{"compound": "Ca2AsF3", "space_group": "#17", "method": "r²SCAN", "shear modulus [GPa]": 33, "Young's modulus [GPa]": 84}
{"compound": "TiCu3", "space_group": "#129", "method": "r²SCAN", "shear modulus [GPa]": 53, "Young's modulus [GPa]": 141}
{"compound": "Ba2Ni2Cu", "space_group": "Cmce", "method": "r²SCAN", "shear modulus [GPa]": 15, "Young's modulus [GPa]": 39}
{"compound": "InAsS4", "space_group": "#82", "method": "r²SCAN", "shear modulus [GPa]": 11, "Young's modulus [GPa]": 27}
{"compound": "Li5Nb5Rh5Tl2In3", "space_group": "#5", "method": "r2SCAN+rVV10", "shear modulus [GPa]": 67, "Young's modulus [GPa]": 175}
{"compound": "Fe3CoAs4", "space_group": "#6", "method": "r²SCAN", "shear modulus [GPa]": 81, "Young's modulus [GPa]": 189}
{"compound": "Tm3As2S3", "space_group": "#139", "method": "r2SCAN+rVV10", "shear modulus [GPa]": 56, "Young's modulus [GPa]": 139}
{"compound": "K2U3O9", "space_group": "#164", "method": "r²SCAN", "shear modulus [GPa]": 71, "Young's modulus [GPa]": 184}
{"compound": "TiO2-OI", "method": "r2SCAN+U", "shear modulus [GPa]": 123, "Young's modulus [GPa]": 317, "observed": "TiO2 (phase not stated): shear modulus = 113 GPa (polycrystal, 298 K); TiO2 (rutile, P42/mnm): Young's modulus = 293 GPa (isotropic average)"}
{"compound": "Mg7NiO8", "space_group": "#123", "method": "r2SCAN+U", "shear modulus [GPa]": 131, "Young's modulus [GPa]": 314}
{"compound": "Li3Mn4Co5Sb4", "space_group": "#215", "method": "r²SCAN", "shear modulus [GPa]": 64, "Young's modulus [GPa]": 160}
{"compound": "NaIn4Se5", "space_group": "I4/m", "method": "r²SCAN", "shear modulus [GPa]": 23, "Young's modulus [GPa]": 60}
{"compound": "Dy6MgSc2HfSe11S3", "space_group": "#10", "method": "r2SCAN+rVV10", "shear modulus [GPa]": 39, "Young's modulus [GPa]": 101}
{"compound": "Bi2Se2S", "space_group": "R-3m", "method": "r²SCAN", "shear modulus [GPa]": 15, "Young's modulus [GPa]": 37}
{"compound": "Li2CuTaS4", "space_group": "#111", "method": "r²SCAN", "shear modulus [GPa]": 10, "Young's modulus [GPa]": 25}
{"compound": "Mg4SbBr5", "space_group": "I41/amd", "method": "r2SCAN+rVV10", "shear modulus [GPa]": 21, "Young's modulus [GPa]": 51}
{"compound": "Cs2Na3InO4", "space_group": "#14", "method": "r²SCAN", "shear modulus [GPa]": 18, "Young's modulus [GPa]": 48}
{"compound": "CuMn2P2N5", "space_group": "#36", "method": "r2SCAN+U", "shear modulus [GPa]": 74, "Young's modulus [GPa]": 195}
{"compound": "Ag2WMoO6", "space_group": "#225", "method": "r²SCAN", "shear modulus [GPa]": 81, "Young's modulus [GPa]": 219}
{"compound": "BeGa2GeN4", "space_group": "#111", "method": "r²SCAN", "shear modulus [GPa]": 130, "Young's modulus [GPa]": 322}
{"compound": "K2AgAu2", "space_group": "#64", "method": "r2SCAN+rVV10", "shear modulus [GPa]": 17, "Young's modulus [GPa]": 44}
{"compound": "Bi6TeO12", "space_group": "#2", "method": "r²SCAN", "shear modulus [GPa]": 26, "Young's modulus [GPa]": 65}
{"compound": "MgPt5Si", "space_group": "#123", "method": "r²SCAN", "shear modulus [GPa]": 85, "Young's modulus [GPa]": 225}
{"compound": "Be2Al2O5", "space_group": "#8", "method": "r²SCAN", "shear modulus [GPa]": 75, "Young's modulus [GPa]": 188}
{"compound": "Na2Al4O7", "space_group": "#2", "method": "r²SCAN", "shear modulus [GPa]": 85, "Young's modulus [GPa]": 210}
{"compound": "GaAsHI", "space_group": "#156", "method": "r2SCAN+rVV10", "shear modulus [GPa]": 15, "Young's modulus [GPa]": 39}
{"compound": "K2Sr6Cd7Ge39", "space_group": "#146", "method": "r2SCAN+rVV10", "shear modulus [GPa]": 26, "Young's modulus [GPa]": 67}
{"compound": "SnNb2O6", "space_group": "C2/c", "method": "r²SCAN", "shear modulus [GPa]": 59, "Young's modulus [GPa]": 150}
{"compound": "Y2VO5", "space_group": "C2/c", "method": "r2SCAN+U", "shear modulus [GPa]": 50, "Young's modulus [GPa]": 127}
{"compound": "Si3C2", "space_group": "#160", "method": "r2SCAN+rVV10", "shear modulus [GPa]": 95, "Young's modulus [GPa]": 243}
{"compound": "CaIr4Sn2Sb10", "space_group": "#1", "method": "r2SCAN+rVV10", "shear modulus [GPa]": 62, "Young's modulus [GPa]": 156}
{"compound": "SnGeTe2", "space_group": "P63mc", "method": "r2SCAN+rVV10", "shear modulus [GPa]": 18, "Young's modulus [GPa]": 45}